Q: What does HSE06 on r2SCAN geometries give for an O atom (neighbours Ga at 1.83 Å (which has 4 O), Zn at 1.97 Å (3 O), In at 2.13 Å (5 O); 3.14 Å from the defect) at an O vacancy (charge +1; the missing O was bonded to 1 In, 1 Ga and 1 Zn; nearest metals Ga at 1.5 Å, Zn at 2.0 Å, In at 2.4 Å, Zn at 3.0 Å and In at 3.6 Å) in amorphous InGaZnO4 of low density (5.24 g/cm³) (remark: a learned potential made the glass; this form is never the stable one in HSE06)?
A: The s contribution to the local spin moment in the PAW sphere is 0.007 electrons and the spin-up minus spin-down p occupancy of the atom's PAW sphere is 0.061 electrons.

Task: estimate the HSE06 on r2SCAN geometries result for a Ga atom (neighbours O at 1.80, 1.90, 1.92, 2.02 and 2.20 Å; H at 2.19 Å; nearest metal In at 2.99 Å; 2.19 Å from the defect) at interstitial H (charge 0; as H on metal; nearest metals Zn at 1.8 Å, Ga at 2.2 Å, In at 3.2 Å, In at 3.3 Å and Ga at 3.3 Å) in a-In–Ga–Zn–O with cation ratio In:Ga:Zn = 1:2:1 (remark: a learned potential made the glass; the structure isn't a minimum in HSE06; this form is never the stable one in HSE06).
Answer: s contribution to the local spin moment in the PAW sphere -0.006 electrons, spin-up minus spin-down p occupancy of the atom's PAW sphere -0.002 electrons and n$_{d}$↑ − n$_{d}$↓ in the atom's PAW sphere 0.010 electrons

Q: What does r²SCAN give for an O atom (neighbours Zn at 1.94 Å (which has 4 O), Zn at 2.00 Å (4 O), Zn at 2.16 Å (5 O), In at 2.18 Å (6 O); H at 2.21 Å; 2.21 Å from the defect) with the most spin in its sphere at interstitial H (charge 0; as H on metal; nearest metals Zn at 1.7 Å, In at 2.7 Å, In at 2.7 Å, In at 2.8 Å and In at 3.0 Å) in a-In–Ga–Zn–O with cation ratio In:Ga:Zn = 4:1:1 (remark: a learned potential made the glass; this form is never the stable one in HSE06)?
A: The s contribution to the local spin moment in the PAW sphere is 0.007 electrons and the spin-up minus spin-down p occupancy of the atom's PAW sphere is 0.232 electrons.

Task: estimate the HSE06 on r2SCAN geometries result for an In atom (neighbours O at 2.08, 2.10, 2.23, 2.30, 2.33 and 2.52 Å; nearest metal Zn at 3.13 Å; 3.67 Å from the defect) at an O vacancy (charge +1; the missing O was bonded to 2 In and 2 Zn; nearest metals In at 2.3 Å, In at 2.3 Å, Zn at 2.7 Å, Zn at 3.1 Å and In at 3.7 Å) in a-In–Ga–Zn–O with cation ratio In:Ga:Zn = 2:1:2 (remark: a learned potential made the glass; it may ionize in a larger cell; this form is never the stable one in HSE06).
Answer: s contribution to the local spin moment in the PAW sphere 0.007 electrons, spin-up minus spin-down p occupancy of the atom's PAW sphere 0.001 electrons and n$_{d}$↑ − n$_{d}$↓ in the atom's PAW sphere 0.000 electrons

Q: What does LAK on r2SCAN geometries give for an In atom (neighbours O at 2.05, 2.15, 2.15, 2.18 and 2.25 Å; nearest metal Zn at 3.00 Å; 5.08 Å from the defect) at an O vacancy (charge +1; the missing O was bonded to 1 In, 1 Ga and 2 Zn; nearest metals Ga at 1.9 Å, Zn at 2.2 Å, Zn at 2.2 Å, In at 2.9 Å and Ga at 3.2 Å) in amorphous In-Ga-Zn oxide (In:Ga:Zn = 4:2:3) (remark: a learned potential made the glass; this form is never the stable one in HSE06)?
A: The s contribution to the local spin moment in the PAW sphere is 0.002 electrons, the spin-up minus spin-down p occupancy of the atom's PAW sphere is 0.001 electrons and the n$_{d}$↑ − n$_{d}$↓ in the atom's PAW sphere is 0.000 electrons.

Task: estimate the LAK on r2SCAN geometries result for an In atom (neighbours O at 2.10, 2.12, 2.28 and 2.30 Å; nearest metal Ga at 3.22 Å; 2.1 Å from the defect) with the most spin in its sphere at an O vacancy (charge +1; the missing O was bonded to 4 In; nearest metals In at 2.1 Å, In at 2.2 Å, In at 2.6 Å, In at 2.6 Å and In at 3.7 Å) in a-In–Ga–Zn–O with cation ratio In:Ga:Zn = 3:1:1 (remark: a learned potential made the glass; the structure isn't a minimum in HSE06; it may ionize in a larger cell; this form is never the stable one in HSE06).
Answer: s contribution to the local spin moment in the PAW sphere 0.085 electrons, spin-up minus spin-down p occupancy of the atom's PAW sphere 0.051 electrons and n$_{d}$↑ − n$_{d}$↓ in the atom's PAW sphere 0.007 electrons

Task: estimate the r²SCAN result for a Ga atom (neighbours O at 1.85, 1.86 and 1.87 Å; nearest metal Zn at 2.56 Å; 2.63 Å from the defect) with the most spin in its sphere at an O vacancy holding one H (charge 0; as H on metal; the missing O was bonded to 1 Ga and 2 Zn; nearest metals Zn at 1.4 Å, Zn at 2.0 Å, Ga at 2.6 Å, Ga at 3.2 Å and Zn at 3.5 Å) in gallium zinc oxide (amorphous, 1 Ga per 2 Zn) (remark: a learned potential made the glass; this form is never the stable one in HSE06).
Answer: s contribution to the local spin moment in the PAW sphere 0.072 electrons, spin-up minus spin-down p occupancy of the atom's PAW sphere 0.091 electrons and n$_{d}$↑ − n$_{d}$↓ in the atom's PAW sphere 0.016 electrons

Q: What does r²SCAN give for an In atom (neighbours O at 2.09, 2.11, 2.30 and 2.37 Å; nearest metal Zn at 3.02 Å; 1.94 Å from the defect) with the most spin in its sphere at an O vacancy holding one H (charge 0; as H on metal; the missing O was bonded to 2 In and 2 Zn; nearest metals In at 1.9 Å, Zn at 2.0 Å, Zn at 2.2 Å, In at 2.7 Å and Zn at 3.5 Å) in a-In–Ga–Zn–O with cation ratio In:Ga:Zn = 1:1:2 (remark: a learned potential made the glass; this form is never the stable one in HSE06)?
A: The s contribution to the local spin moment in the PAW sphere is 0.185 electrons, the spin-up minus spin-down p occupancy of the atom's PAW sphere is 0.113 electrons and the n$_{d}$↑ − n$_{d}$↓ in the atom's PAW sphere is -0.003 electrons.

Q: What does r²SCAN give for an In atom (neighbours O at 2.10, 2.18, 2.19, 2.20, 2.24 and 2.35 Å; nearest metal In at 3.12 Å; 2.69 Å from the defect) at interstitial H (charge 0; as H on metal; nearest metals Zn at 1.8 Å, In at 2.0 Å, In at 2.7 Å, Zn at 2.9 Å and Zn at 3.6 Å) in a-In–Ga–Zn–O with cation ratio In:Ga:Zn = 5:1:3 (remark: a learned potential made the glass; the structure isn't a minimum in HSE06; this form is never the stable one in HSE06)?
A: The s contribution to the local spin moment in the PAW sphere is -0.002 electrons, the spin-up minus spin-down p occupancy of the atom's PAW sphere is -0.002 electrons and the n$_{d}$↑ − n$_{d}$↓ in the atom's PAW sphere is 0.000 electrons.

Task: estimate the HSE06 on r2SCAN geometries result for an In atom (neighbours O at 2.03, 2.09, 2.12, 2.18 and 2.32 Å; nearest metal Zn at 3.11 Å; 3.28 Å from the defect) at interstitial H (charge 0; as H on metal; nearest metals Zn at 1.7 Å, Zn at 1.8 Å, In at 2.4 Å, Zn at 3.2 Å and In at 3.3 Å) in indium zinc oxide (amorphous, 1 In per 1 Zn) (remark: a learned potential made the glass; the structure isn't a minimum in HSE06; this form is never the stable one in HSE06).
Answer: s contribution to the local spin moment in the PAW sphere -0.002 electrons, spin-up minus spin-down p occupancy of the atom's PAW sphere -0.001 electrons and n$_{d}$↑ − n$_{d}$↓ in the atom's PAW sphere 0.000 electrons

Task: estimate the r²SCAN result for an In atom (neighbours O at 2.12, 2.12, 2.25, 2.27, 2.30 and 2.31 Å; nearest metal Zn at 3.10 Å; 5.13 Å from the defect) at an O vacancy (charge +1; the missing O was bonded to 1 In, 1 Ga and 1 Zn; nearest metals Ga at 2.0 Å, Zn at 2.2 Å, In at 2.3 Å, In at 2.9 Å and Zn at 3.2 Å) in a-In–Ga–Zn–O with cation ratio In:Ga:Zn = 2:1:3 (remark: a learned potential made the glass; this form is never the stable one in HSE06).
Answer: s contribution to the local spin moment in the PAW sphere 0.004 electrons, spin-up minus spin-down p occupancy of the atom's PAW sphere 0.001 electrons and n$_{d}$↑ − n$_{d}$↓ in the atom's PAW sphere 0.001 electrons

Task: estimate the HSE06 on r2SCAN geometries result for an In atom (neighbours O at 2.06, 2.10, 2.31 and 2.32 Å; nearest metal Ga at 3.06 Å; 2.08 Å from the defect) at an O vacancy (charge +1; the missing O was bonded to 2 In and 1 Ga; nearest metals Ga at 1.9 Å, In at 2.1 Å, In at 2.4 Å, Ga at 3.0 Å and Ga at 3.4 Å) in amorphous In-Ga oxide (In:Ga = 1:2) (remark: a learned potential made the glass; this form is never the stable one in HSE06).
Answer: s contribution to the local spin moment in the PAW sphere 0.073 electrons, spin-up minus spin-down p occupancy of the atom's PAW sphere 0.043 electrons and n$_{d}$↑ − n$_{d}$↓ in the atom's PAW sphere 0.007 electrons

Q: What does r²SCAN give for an H atom (neighbours Zn at 1.74 Å (which has 4 O), Zn at 1.79 Å (3 O), Zn at 2.07 Å (4 O); nearest O at 2.46 and 2.54 Å) at interstitial H (charge 0; as H on metal; nearest metals Zn at 1.7 Å, Zn at 1.8 Å, Zn at 2.1 Å, Ga at 3.3 Å and Ga at 3.5 Å) in amorphous Ga-Zn oxide (Ga:Zn = 2:1) (remark: a learned potential made the glass; this form is never the stable one in HSE06)?
A: The s contribution to the local spin moment in the PAW sphere is 0.112 electrons.

Task: estimate the r²SCAN result for an O atom (neighbours Ga at 1.84 Å (which has 4 O), Ga at 1.87 Å (4 O), Ga at 2.22 Å (5 O); 2.76 Å from the defect) at an O vacancy holding one H (charge 0; as H on metal; the missing O was bonded to 3 Ga; nearest metals Ga at 1.8 Å, Ga at 2.0 Å, Ga at 2.1 Å, Ga at 3.2 Å and Ga at 3.4 Å) in amorphous Ga$_{2}$O$_{3}$ (remark: a learned potential made the glass; this form is never the stable one in HSE06).
Answer: s contribution to the local spin moment in the PAW sphere 0.004 electrons and spin-up minus spin-down p occupancy of the atom's PAW sphere 0.028 electrons

Q: What does LAK on r2SCAN geometries give for an In atom (neighbours O at 2.09, 2.14, 2.14, 2.18, 2.19 and 2.47 Å; nearest metal In at 3.24 Å; 4.74 Å from the defect) at an O vacancy holding one H (charge 0; as H on metal; the missing O was bonded to 2 In and 1 Ga; nearest metals In at 2.0 Å, In at 2.1 Å, In at 3.4 Å, In at 3.5 Å and In at 3.7 Å) in indium gallium oxide (amorphous, 3 In per 1 Ga) (remark: a learned potential made the glass; this form is never the stable one in HSE06)?
A: The s contribution to the local spin moment in the PAW sphere is 0.002 electrons, the spin-up minus spin-down p occupancy of the atom's PAW sphere is 0.001 electrons and the n$_{d}$↑ − n$_{d}$↓ in the atom's PAW sphere is 0.001 electrons.

Task: estimate the HSE06 on r2SCAN geometries result for an O atom (neighbours Ga at 1.86 Å (which has 3 O), Ga at 1.87 Å (4 O), Zn at 1.95 Å (5 O); 3.17 Å from the defect) at an O vacancy (charge +1; the missing O was bonded to 1 In, 1 Ga and 1 Zn; nearest metals Ga at 2.1 Å, In at 2.1 Å, Zn at 2.5 Å, Zn at 3.2 Å and Ga at 3.4 Å) in a-In–Ga–Zn–O with cation ratio In:Ga:Zn = 1:3:6 (remark: a learned potential made the glass; this form is never the stable one in HSE06).
Answer: s contribution to the local spin moment in the PAW sphere 0.006 electrons and spin-up minus spin-down p occupancy of the atom's PAW sphere 0.030 electrons